Computed values

PBEsol predicts that a (100) slab of LaRu2GeP (I4mm) (film thickness 6.2 Å) has a surface energy per unit area of 2.00 J/m^2.
PBEsol predicts that ordered Al0.5Ga1.5S3 (Cm) has a bulk modulus of 30 GPa.
PBEsol predicts that Al5PSb2As2 (Cm) has a bulk modulus of 66 GPa.
r²SCAN predicts that a (100) slab of W2Co (I4/mcm) (film thickness 11.8 Å) has a workfunction of 4.38 eV.
EAM (force field) gives a (001) slab of ZrTa5Mo6 (Immm) (film thickness 6.8 Å) a surface energy per unit area of 2.21 J/m^2.
HSE06 predicts that a neutral C interstitial in ZrNbGe2Sb2 (P4mm) (24-atom cell, from the pure elements) (remark: doubtful: it includes the strain energy of another functional's geometry) has a formation enthalpy of 2.40 eV.
LDA gives a (100) slab of UAsTe (P4/nmm) (film thickness 4.1 Å) a magnetization M of 0.33 μB per atom.
r²SCAN gives a neutral vacant Cl site (5-fold site) in Cs2InCl5 (I4mm) (32-atom simulation cell) an average nearest-neighbor outward relaxation at the defect site of -0.110 Å and a maximum displacement of a host atom from its unrelaxed position of 0.526 Å.
r2SCAN+SOC gives a neutral Sn-on-Si antisite (next to 2 C) in GeSi3C3Sn (C2) (32-atom cell, from the pure elements) a formation enthalpy of 2.24 eV.
r²SCAN predicts that NbNi9Si2 (P4/mmm) has a lattice constant a of 3.543 Å and a unit cell dimension c of 10.48 Å.
PBEsol predicts that a Zn dopant on an Au site (4-fold site) in KAuH3 (I4/mmm) (1/8 substitution) (remark: doubtful: a label or description may not fit the structure that was computed) has an average nearest-neighbor distance at the 4-coordinate dopant site of 1.881 Å.
r²SCAN predicts that the (10-10) surface of WCo4Al (P-3m1) (4.0 Å film) has a surface energy per unit area of 2.45 J/m^2.
PBEsol predicts that a (100) slab of SrScSn (P4/nmm) (film thickness 4.8 Å) has a workfunction of 2.78 eV.
PBEsol gives a Ba dopant on a Sr site in double perovskite strontium aluminum niobate (1/8 substitution) a theoretical width of the largest electronic gap close to E_F of 3.054 eV and a theoretical energy gap between occupied and unoccupied states of 3.054 eV.
r2SCAN+rVV10 predicts that a (11-20) slab of Zr2O (P-3m1) (film thickness 6.5 Å) has a workfunction of 3.03 eV.
HSE06 predicts that an In dopant on a Nb site in NbRh (P4/mmm) (1/16 substitution) has a DOS within ~0.4 eV of E_F of 0.671 states/eV per atom.